{"formula": "Ru(0001) (clean surface)", "case": "intact adsorbed SO2, 0.99 nm⁻² coverage", "xc": "r2SCAN on r2SCAN+rVV10 geometries", "work function Φ of the adsorbate/substrate system [eV]": 5.26}
{"formula": "HfZrO4", "sg": "Pc, monoclinic", "case": "N on the O site, chemically ordered alloy, most stable configuration at every charge state", "xc": "HSE06", "remark": "the supercell may bias an open shell's anisotropy; not checked against measurements", "formation energy change ΔE_form at the VBM for defect charge +2 and a -1.5% hydrostatic change in cell volume [meV]": 126, "formation energy change ΔE_form at the VBM for defect charge +2 and a +1.5% hydrostatic change in cell volume [meV]": -132, "ΔE_form (-2% biaxial strain, (001) plane, q = +2, EF at VBM) [meV]": 180, "ΔE_form (+2% biaxial strain, (001) plane, q = +2, EF at VBM) [meV]": -196, "formation energy change ΔE_form at the VBM for defect charge +2 (uniaxial stress ∥ [100], -1% strain) [meV]": 25, "formation energy change ΔE_form at the VBM for defect charge +2 (uniaxial stress ∥ [100], +1% strain) [meV]": -25}
{"formula": "melt-quenched amorphous InGaZnO4 (quench rate 3 K/ps)", "case": "Ga atom (bonded to 4 O; to 5 O without the defect; 3.74 Å from the defect) at an O vacancy holding one H (charge +1; as H on metal; the missing O was bonded to 2 Ga and 2 Zn; nearest metals Zn at 1.6 Å, Zn at 2.2 Å, Ga at 2.3 Å, Ga at 2.6 Å and Ga at 3.5 Å)", "xc": "LAK on r2SCAN geometries", "remark": "such values missed their lab check; a learned potential made the glass; the sign means little, as η is near 1", "C_Q (e²qQ/h) of ⁷¹Ga [MHz]": -16.7}
{"formula": "hydroxylated α-cristobalite SiO2(101) (4.9 OH/nm², single silanols)", "case": "etch step (*O)3HfF + HF(g) → (*O)2HfF2···*OH (HF adding across the Hf-O back bond; Hf in place of the reacting Si atom), 1.63 nm² supercell", "xc": "r2SCAN+rVV10", "Hf-F distance at the transition state (a bond that the reaction forms) [Å]": 2.23, "O-H distance at the transition state (a bond that the reaction forms) [Å]": 1.38, "fluorine–hydrogen separation in the transition state for the bond that breaks [Å]": 1.04}
{"formula": "monoclinic HfO2", "sg": "P21/c, monoclinic", "case": "As on the O site, charge +1, on the O site with 3 Hf at 2.04 to 2.14 Å, atom: Hf with 6 O at 2.08 to 2.23 Å and 1 As at 2.50 Å, 2.4 Å from the defect", "xc": "r²SCAN", "Hf Bader charge q (ground state) [e]": 2.48, "defect-induced change in the Bader charge on hafnium [e]": -0.17}
{"formula": "amorphous In-Ga-Zn-O (In:Ga:Zn = 1:3:6)", "case": "O atom (neighbours Ga at 1.89 Å (which has 5 O), Ga at 1.90 Å (3 O), In at 2.16 Å (6 O), Zn at 2.32 Å (5 O); 3.0 Å from the defect) at an O vacancy holding one H (charge 0; as H on metal; the missing O was bonded to 1 Ga and 2 Zn; nearest metals Ga at 1.7 Å, Zn at 1.8 Å, Zn at 2.2 Å, Zn at 2.6 Å and Ga at 3.2 Å)", "xc": "HSE06 on r2SCAN geometries", "remark": "a learned potential made the glass; this form is never the stable one in HSE06", "Ns↑ − Ns↓ in the atom's PAW sphere [electrons]": 0.005, "p-orbital spin population in the atom's PAW sphere [electrons]": 0.032}
{"formula": "MoSi2 film grown by thermal ALD from sequential MoF6 and SiH3N(CH3)2 exposures, in that order, on Si-terminated tetragonal-phase MoSi2(112)", "case": "doses: 10 Pa for 2 s then 100 Pa for 10 s, with 5 s purges", "xc": "a mean-field microkinetic model on rev-vdW-DF2 (worse than guessing on published processes)", "remark": "this model missed its lab check; some by-products' volatility is assumed; saturation is unsure, as dense layers rebuild the surface; no growth of MoSi2; that may be false, as this functional puts deposition too far uphill; not yet steady", "net growth per cycle (GPC) of Mo at 100 °C [atoms/nm²]": 0.00, "net growth per cycle (GPC) of Si at 100 °C [atoms/nm²]": -0.035}
{"formula": "hexagonal PtPb", "xc": "r²SCAN", "remark": "not checked against measurements", "ballistic conductance per unit area across the (0001) plane [×10¹⁵ S/m²]": 0.590, "ballistic conductance per unit area across the (10-10) plane [×10¹⁵ S/m²]": 0.819, "ballistic conductance per unit area across the (11-20) plane [×10¹⁵ S/m²]": 0.813, "ballistic conductance per unit area across the (10-11) plane [×10¹⁵ S/m²]": 0.741, "⟨G/A⟩ in the ballistic limit, averaged over all plane normals [×10¹⁵ S/m²]": 0.736}
{"formula": "amorphous In-Ga-Zn-O (In:Ga:Zn = 5:1:3)", "case": "O atom (neighbours Zn at 2.05 Å (which has 4 O), In at 2.15 Å (6 O), In at 2.21 Å (5 O), In at 2.27 Å (6 O); 2.4 Å from the defect) at an O vacancy (charge +2; the missing O was bonded to 4 In; nearest metals In at 2.2 Å, In at 2.4 Å, In at 2.4 Å, In at 2.4 Å and Zn at 3.6 Å)", "xc": "r²SCAN", "remark": "not checked against measurements; a learned potential made the glass; without the cell's charged background, about 0.2 eV higher per unit of positive charge; with the core hole its sign may differ", "initial-state contribution to the O 1s binding energy shift from the average over O atoms in the defect-free film [eV]": 0.42, "O 1s BE shift (initial state only, same atom, defective minus pristine) [eV]": 0.72}
{"formula": "bare Mo(110) slab", "case": "reaction Ru(EtCp)2 → C14H17Ru* + H* (by C-H scission; Ru(EtCp)2 = bis(ethylcyclopentadienyl)ruthenium) at a full inhibitor layer of bis(dimethylamino)dimethylsilane (bound by SiMe2(NMe2)2 → SiC6H17N2* + ½ H2; 2.0 per nm²), less one molecule per cell,, 1.54 nm² surface unit cell", "xc": "rev-vdW-DF2//r2SCAN+rVV10", "remark": "not checked against measurements; the inhibitors move aside, over an unknown barrier", "reaction energy with the products still adsorbed, referenced to the separated reactants [eV]": -2.10}
{"formula": "amorphous In-Ga-Zn-O (In:Ga:Zn = 2:2:1)", "case": "Ga atom (bonded to 5 O at 1.87 to 2.09 Å), defect-free, melt-quenched sample 7", "xc": "r²SCAN", "remark": "such values missed their lab check; a learned potential made the glass", "C_Q (e²qQ/h) of ⁷¹Ga [MHz]": -21.3, "η (EFG)": 0.44}
{"formula": "otherwise H-covered Si(001)-2×1", "case": "reaction SiH2Cl2(g) → SiH2Cl* + Cl* (dissociative adsorption) at neighbouring atoms of two dimers in one row (bare Ge and bare Ge), 2.36 nm² cell", "xc": "r2SCAN+rVV10", "ZPE contribution to the surface reaction barrier Ea, referenced to the adsorbed reactant [eV]": -0.02, "ΔE_ZPE of the TS with respect to the separated reactants [eV]": -0.02, "ΔZPE_ads before reaction [eV]": 0.01, "ΔE_ZPE of the product state, referenced to the separated reactants [eV]": 0.01}
{"formula": "the gas-phase dissociative ionization e⁻ + RuS3 → RuS2⁺ (rearranged) + S + 2 e⁻", "xc": "B2GP-PLYP-D3(BJ)//ωB97X-D3(BJ)", "remark": "not checked against measurements; the double hybrid and the other functionals disagree", "thermochemical threshold at 0 K [eV]": 13.16}
{"formula": "adsorbed AlH(N(CH3)3) on Pt(111)", "xc": "rev-vdW-DF2", "remark": "a pose with a barely broken bond is lower; some starts fell apart, so it may be short-lived", "nearest-neighbour Al_ads–Pt_surf distance [Å]": 2.46, "r(Al–N) within the adsorbate [Å]": 2.07, "r_max(C–N), adsorbate-internal bonds [Å]": 1.49, "r(Al–H) within the adsorbate [Å]": 1.61}
{"formula": "AlN(10-10), with one NH2 on each top Al and one H on each top N", "case": "surface N atom (bonded to 2 H and Al, and to Al of the adsorbate; donating 2 H bonds to N; level with the adsorbate-free surface's top heavy atom) beside the adsorbed product of the step N-AlEt2* + NH3 → N-AlEt(NH2)* + C2H6 (earlier: AlEt3 monomer binds at N-H and loses Et as C2H6), coverage 1.08 per nm²", "xc": "r2SCAN+rVV10", "remark": "the product may have lower forms", "length of the N–H bond [Å]": 1.02, "length of the N–Al bond [Å]": 1.88, "N–Al bond length to the adsorbate [Å]": 1.94, "r(H···N) of the shortest donated H-bond [Å]": 2.18}
{"formula": "Rh(111) (clean surface)", "case": "C atom (bonded to H, C and S, and to Rh of the surface; one of 2 alike) of intact adsorbed thiophene, 1.01 nm⁻² coverage", "xc": "RPBE ΔSCF on r2SCAN+rVV10 geometries", "remark": "its lab check passed, but had no case like this; at best metastable, as a reacted form is lower", "binding energy Eb of the carbon 1s level with respect to the Fermi energy after calibration to one experimental line [eV]": 284.63}
{"formula": "electron-impact ion-pair formation from gas-phase AsBr3 giving AsBr2⁺ and Br⁻", "xc": "B2GP-PLYP-D3(BJ)//ωB97X-D3(BJ)", "remark": "not checked against measurements", "thermochemical threshold at 0 K [eV]": 7.64}
{"formula": "Cu(hfac)2 adsorbed on Al-terminated θ-CuAl2(001) precovered with 3.8 C2H5 per nm²", "case": "1.83 nm² cell, hfac: hexafluoroacetylacetonate", "xc": "r2SCAN+rVV10//rev-vdW-DF2", "remark": "the same calculation in rev-vdW-DF2 missed its lab check on clean surfaces; the surface itself rearranges", "adsorption energy E_ads (negative = bound) [eV]": -5.02}
{"formula": "amorphous In-Ga-Zn-O (In:Ga:Zn = 3:1:1)", "case": "O atom (bonded to 2 In and 2 Ga; 3.28 Å from the defect) at interstitial H (charge -1; as H on metal; nearest metals Ga at 1.6 Å, Ga at 2.1 Å, Ga at 3.1 Å, In at 3.2 Å and In at 3.2 Å)", "xc": "r²SCAN", "remark": "not checked against measurements; a learned potential made the glass; usually not the lowest form at this charge; without the cell's charged background, about 0.2 eV higher per unit of positive charge; with the core hole its sign may differ", "initial-state contribution to the O 1s binding energy shift from the average over O atoms in the defect-free film [eV]": -0.04, "O 1s BE shift (initial state only, same atom, defective minus pristine) [eV]": 0.04}
{"formula": "EI fragmentation Pb(OH)4 + e⁻ → [OH]⁺ + Pb(OH)3 + 2e⁻ (gas phase)", "xc": "PBE0-D3(BJ)//ωB97X-D3(BJ)", "remark": "not checked against measurements", "thermochemical threshold at 0 K [eV]": 15.27}
{"formula": "bare NiAl(110)", "case": "surface Al atom (bonded to 6 Ni and 2 Al, and to N of the adsorbate; 0.4 Å above the adsorbate-free surface's top heavy atom) beside intact adsorbed Sn(NMe2)4, coverage 1.08 per nm²", "xc": "r2SCAN ΔSCF on r2SCAN+rVV10 geometries", "remark": "its lab check passed, but had no case like this; partly dissociated, with a bond stretched by over 18%; its calibration, in a metal, may not carry over", "binding energy Eb of the aluminum 2p3/2 level with respect to the Fermi energy after calibration to one experimental line [eV]": 72.66}
{"formula": "amorphous In-Ga-Zn-O (In:Ga:Zn = 1:2:1)", "case": "O atom (bonded to 3 Ga; to 2 Ga and 1 Zn without the defect; 3.73 Å from the defect) at an O vacancy holding one H (charge +1; as H on metal; the missing O was bonded to 3 Ga; nearest metals Ga at 1.9 Å, Ga at 2.3 Å, Ga at 2.3 Å, Zn at 2.5 Å and Ga at 3.4 Å)", "xc": "r²SCAN", "remark": "such values missed their lab check; a learned potential made the glass; the sign means little, as η is near 1", "¹⁷O NMR quadrupolar coupling parameter C_Q [MHz]": 3.57, "η (EFG)": 0.99}
{"formula": "amorphous In-Ga-Zn-O (In:Ga:Zn = 1:3:2)", "case": "In atom (bonded to 5 O at 2.06 to 2.36 Å), defect-free, melt-quenched sample 4", "xc": "HSE06 on r2SCAN geometries", "remark": "such values missed their lab check, which had only other elements; a learned potential made the glass", "¹¹⁵In NQCC (C_Q) [MHz]": -294}
{"formula": "Mg/Mo co-substituted wurtzite AlN with cation-site fractions of 25% Mg and 8.33% Mo", "case": "0 GPa, one Al32Mg12Mo4N48 quasirandom supercell, lowest of the unconstrained ferroelectric switching paths found, 48 formula units", "xc": "r²SCAN", "remark": "not checked against measurements; may be too low", "ferroelectric switching barrier [meV per formula unit]": 75.4}